Formula & Symmetry & Functional & B_0 [GPa] \\
\hline
Ni6PtCo2Fe3 & Pm & MACE-MPA-0 (machine-learned potential) & 192 \\
La2Pd2Pt4Ga & C2 & MACE-MPA-0 (machine-learned potential) & 124 \\
Pd7Rh2 & P-31m & PET-MAD-S 1.6 (machine-learned potential) & 205 \\
Ga3RhSr & I4mm & DFT-PBEsol & 74 \\
La4Y6PdPt3 & P1 & PET-OMat-S (machine-learned potential) & 45 \\
WNb2HfC4 & Cm & DFT-PBEsol & 319 \\
Sn4Ga6PdCuCa6 & P-62m & PET-MAD-S 1.6 (machine-learned potential) & 53 \\
ordered Ga0.625Al0.375Te0.125Se0.875 & P3m1 & rVV10 & 31 \\